First-principles data

formula, system, functional, remark, shortest bond length Si-O [Å], longest bond length Si-O [Å], bond length Si-N (to the adsorbate) [Å]
"amorphous SiO2 after drying, with 1.4 free OH/nm² and exposed, strained Si centers", "surface Si atom (bonded to 4 O, and to N of the adsorbate; 1.4 Å below the adsorbate-free surface's top heavy atom) beside intact adsorbed Hf(NEtMe)4, surface coverage 0.69 nm⁻²", r2SCAN+rVV10, "one small patch, and a learned potential made the glass; the surface is metastable, as it has a lower form; at best metastable, as a reacted form is lower", 1.68, 1.91, 1.88